First-principles data

AlNiSi [R-3m] was studied in r²SCAN, where its magnetic moment equals 0.0 μ_B/atom.

Within r²SCAN, LaKO [P4/nmm] is found to have a magnetic moment of 0.2 μ_B/atom.

Within r²SCAN, ordered BaZr0.125Ti0.875O3 [I4mm] is found to have a magnetic moment of 0.0 μ_B/atom.

Within r²SCAN, Zr6Y2SrN9 [R-3m] is found to have a magnetic moment of 0.0 μ_B/atom.

Ni3Ce4N7 [Immm] was studied in r²SCAN+rVV10, where its magnetic moment equals 0.0 μ_B/atom.

Within r²SCAN, SrHfTeO6 [P312] is found to have a magnetic moment of 0.0 μ_B/atom.

Fe5Sb2Te2 [P42/m] was studied in r²SCAN, where its magnetic moment equals 1.4 μ_B/atom.

Within r²SCAN, NbTaS3 [Cm] is found to have a magnetic moment of 0.2 μ_B/atom.

BeLiCsGeP4 [I-4] was studied in r²SCAN+rVV10, where its magnetic moment equals 0.0 μ_B/atom.

δ-molybdenum mononitride [P63mc] was studied in PBEsol, where its magnetic moment equals 0.0 μ_B/atom.

Within r²SCAN, BiAlRu3Ti3 [I-4m2] is found to have a magnetic moment of 0.0 μ_B/atom.

InCoW2 [Cmcm] was studied in r²SCAN (remark: the magnetic order is undecided), where its magnetic moment equals 0.0 μ_B/atom.

Within r²SCAN+rVV10, K2BaAu4 [R-3m] is found to have a magnetic moment of 0.0 μ_B/atom.

Within r²SCAN, Sr16PaRuTa6O24N8 [P1] (remark: the magnetic order is undecided) is found to have a magnetic moment of 0.0 μ_B/atom.

Within r²SCAN+rVV10, PdSe2O6 [P21/c] is found to have a magnetic moment of 0.0 μ_B/atom.

Ni2Cu4Sn5 [C2/c] was studied in r²SCAN, where its magnetic moment equals 0.0 μ_B/atom.